Computed values

With r2SCAN, we obtain for Re₃Fe₂ (P4₁32) an avg. Bader vol. (Re) of 15.4 Å^3 and an avg. Bader vol. (Fe) of 10.0 Å^3. Calculations on La2AlSn (Amm2) with r2SCAN yield a lanthanum 5d occupation number per atom of 2.1, a mean energy of the filled lanthanum 5d states measured from the Fermi level of -1.45 eV, a lanthanum 4f occupation number per atom of 0.1, a mean energy of the filled lanthanum 4f states measured from the Fermi level of -1.20 eV, an aluminum 3p occupation number per atom of 2.1 and a mean energy of the filled aluminum 3p states measured from the Fermi level of -1.58 eV. With r2SCAN+rVV10, we obtain for Rb₂SrHgCl₆ (P2₁/c) a mean atomic volume of 30.3 A^3/atom. Calculations on Co₃NiAlGe₃ (R3) with r2SCAN yield an electric field gradient Vzz at Co of -2.82 ×10²¹ V/m², an EFG asymmetry parameter η at the Co site of 0.47, an unsigned quadrupole coupling constant (QCC) of Co of 28.6 MHz, a highest ν_NQR(Co) of 5.99 MHz, an electric field gradient Vzz at Ni of -0.37 ×10²¹ V/m² and an EFG asymmetry parameter η at the Ni site of 0.00. With r2SCAN+rVV10, we obtain for LaYNBr₃ (C2/m) a nitrogen 2p occupation number per atom of 4.0, an occupied N 2p band centre relative to the VBM of -1.01 eV, a bromine 4p occupation number per atom of 5.3 and an occupied Br 4p band centre relative to the VBM of -2.59 eV. With r2SCAN, we obtain for anatase (titanium dioxide) a me* (DOS) of 0.94 m_0, a conduction-band effective DOS at 300 K of 2.3e+19 per cm³, a CB1–CB2 separation of 0.50 eV, an effective mass of a hole (m*h) of 1.7 m_0, a hole DOS mass mdh of 4.2 m_0 and a valence-band effective DOS at 300 K of 2.2e+20 per cm³. Experimentally, it has a hole mass of 0.8 m_e (anatase, 298 K). Calculations on Sc2ZrP3 (Pnma) with r2SCAN yield a scandium 3d occupation number per atom of 1.8, a zirconium 4d occupation number per atom of 3.0, a phosphorus 3p occupation number per atom of 4.0 and a mean energy of the filled phosphorus 3p states measured from the Fermi level of -3.43 eV. With r2SCAN+U, we obtain for Rb₂NiPd₂O₆ (C2/m) a me* (DOS) of 3.7 m_0, a conduction-band effective DOS at 300 K of 1.8e+20 per cm³, an E(next same-spin CB) − E(lowest CB) of 0.09 eV, an effective mass of a hole (m*h) of 14 m_0, a hole DOS mass mdh of 19 m_0 and a valence-band effective DOS at 300 K of 2e+21 per cm³. With r2SCAN+rVV10, we obtain for Rb₃Sc₃PaS₈ (R3̄m) a Pa magnetic moment of 0.86 μ_B. With r2SCAN, we obtain for Pt₂CuZn (I4/mmm) (remark: metallic, and in good metals electrons carry most of the heat) an electronic thermal conductivity from the Wiedemann–Franz law at 300 K of 190 W m⁻¹ K⁻¹, a B/G ratio of 3.15, a longitudinal wave velocity of 4.32 km s⁻¹, a transverse acoustic velocity of 2.04 km s⁻¹, an average sound velocity of 2.30 km s⁻¹, a TD of 285 K and a minimum lattice thermal conductivity κ_min of 0.81 W m⁻¹ K⁻¹. With r2SCAN+rVV10, we obtain for La₄SbAs₂Se (P2/m) a mean atomic volume of 30.4 A^3/atom. With r2SCAN+rVV10, we obtain for Tl₃Ho₃PaS₈ (R3̄m) an electron effective mass of 2.00 m_0. Calculations on Pb₃Gd₈O₈ (C2/m) with r2SCAN yield a minimum Gd–O interatomic distance of 2.20 angstrom and a minimum Pb–Gd interatomic distance of 3.33 angstrom. With r2SCAN, we obtain for ZnAsF₅ (C2/c) a ΔHf of -2.31 eV atom⁻¹. Calculations on Ba₈As₅S (I4̄) with r2SCAN+rVV10 yield a C16 of -0.9 GPa. Calculations on ThCr2Si2-type LaNi₂As₂ with r2SCAN yield an unsigned quadrupole coupling constant (QCC) of Ni of 5.96 MHz, a highest ν_NQR(Ni) of 2.98 MHz, an electric field gradient Vzz at As of 14.5 ×10²¹ V/m², an EFG asymmetry parameter η at the As site of 0.00, an unsigned quadrupole coupling constant (QCC) of As of 109 MHz and a highest ν_NQR(As) of 54.6 MHz. Calculations on Mg4Rh3Cu (I4/mmm) with r2SCAN yield an interband part of Im ε(ω) at a photon energy of 0.5 eV of 33, an interband part of Im ε(ω) at a photon energy of 0.75 eV of 47, an interband part of Im ε(ω) at a photon energy of 1 eV of 34, an interband part of Im ε(ω) at a photon energy of 1.25 eV of 30, an interband part of Im ε(ω) at a photon energy of 1.5 eV of 24 and an interband part of Im ε(ω) at a photon energy of 2 eV of 16. With r2SCAN+U, we obtain for Fe₂OF₃ (C2) a ΔHf of -2.29 eV atom⁻¹. With r2SCAN, we obtain for TiPd₄Zn₃ (Pmma) a minimum Pd–Zn interatomic distance of 2.65 angstrom and a minimum Ti–Pd interatomic distance of 2.68 angstrom. With r2SCAN+rVV10, we obtain for Mg₂Sn₂As₃P (C2) an occupied As 4p band centre relative to the VBM of -2.03 eV, a phosphorus 3p occupation number per atom of 4.2 and an occupied P 3p band centre relative to the VBM of -2.26 eV. Calculations on Sr₂RuCu₃Ge₄ (P4̄m2) with r2SCAN yield a g(EF) of 0.44 per eV per atom. Calculations on CaAgP (P6̄2m) with HSE06 yield a computed minimum direct band gap of 0.15 eV, a bandgap calculated with spin–orbit coupling (SOC) of 0.15 eV and a computed smallest direct gap including spin–orbit coupling (SOC) of 0.15 eV. Calculations on GeCl₃F (Cmc2₁) with r2SCAN+rVV10 yield a computed minimum direct band gap of 4.84 eV. With r2SCAN, we obtain for Li₃Mg₂PdO₆ (C2/m) an average QTAIM charge of Li of 0.90 e, an average QTAIM charge of Mg of 1.74 e, an average QTAIM charge of Pd of 1.52 e and an average QTAIM charge of O of -1.29 e.